Computed values

1. Ba3SrTa2O9 (P63/m), +0.8% biaxial strain in the (0001) plane: HSE06 calculated minimum direct band gap 5.758 eV, strain energy E_s 0.707 meV atom⁻¹, average in-plane stress (tensile positive) 1.390 GPa
2. β-Si3N4 (P6_3/m), -1.6% strain applied along the [0001] axis: HSE06@PBE calculated minimum direct band gap 6.267 eV; vs experiment: unstrained Si3N4 (c (cubic), Fd-3m): band gap 4.8 eV
3. cubic CsSrH3 (Pm-3m), +2% strain applied along the [001] axis: GW (G₀W₀@PBE) calculated minimum direct band gap 4.888 eV
4. rhombohedral LaYO3 (R-3), (11-20) biaxial strain, ε = +0.75%: HSE06 calculated minimum direct band gap 5.936 eV, strain energy E_s 1.020 meV atom⁻¹, average in-plane stress (tensile positive) 1.340 GPa